Computed values

W₂Mn₃CoGa₂ (space group I4mm)
functional: DFT-r2SCAN
remark: doubtful: the cell and its end members may not have kept one structure
energy relative to the composition-weighted average of WCo₂Ga and WMn₂Ga in their P4/mmm forms: 89.59 meV atom⁻¹

K₃ScCl₆ (space group R-3)
functional: DFT (LDA)
remark: doubtful
electron effective mass m*: 4.01 m0

Y2B2O4SeS (space group Cm)
functional: DFT-PBEsol
average volume per atom: 19 Å3/atom

ZrTe2 (space group R-3m)
functional: HSE06+D3(BJ)
remark: without LO-TO splitting
highest-frequency Γ mode without LO–TO splitting: 234 1/cm